Computed values

When Al2ZrN3 (P3m1, #156) is calculated with DFT-r2SCAN, the density is 4.70 g/cm³, the energy above competing phases is 30 meV/atom, the cohesive energy is 6.25 eV/atom and the states at Fermi level is 0.05 per eV per atom.
When Mn2(SO4)3 (P-1) is calculated with r²SCAN+U+rVV10, the density is 3.09 g/cm³ and the energy above competing phases is 7 meV/atom. When Mn2(SO4)3 (phase not stated) is measured, the density is 3.24 g/cm³ (specific gravity).
We ran DFT-PBEsol on Ti2Co3CuGa2 (P4/nmm, #129) and found that its density is 8.09 g/cm³, its energy above competing phases is 5 meV/atom and its states at Fermi level is 0.49 per eV per atom.
We ran r²SCAN+rVV10 on MgGe2Se5 (C2221) and found that its density is 4.36 g/cm³, its energy above competing phases is 19 meV/atom and its cohesive energy is 3.51 eV/atom.
We ran r²SCAN+U on Zn3FeO4 (P2_1, #4) and found that its density is 5.47 g/cm³ and its energy above competing phases is 23 meV/atom.
We ran DFT-r2SCAN on Pb3Os2O8 (P2) and found that its density is 9.75 g/cm³, its energy above competing phases is 66 meV/atom and its cohesive energy is 4.83 eV/atom.
When CuC5 (P-3m1) is calculated with r²SCAN+rVV10, the density is 5.18 g/cm³, the energy above competing phases is 97 meV/atom, the cohesive energy is 7.02 eV/atom and the states at Fermi level is 0.07 per eV per atom.
We ran OFR2 on FeGe2 (iron digermanide) (I4/mcm, #140) and found that its density is 8.03 g/cm³ and its states at Fermi level is 0.19 per eV per atom. In experiments on it, the density is 7.7 g/cm³ (tetragonal).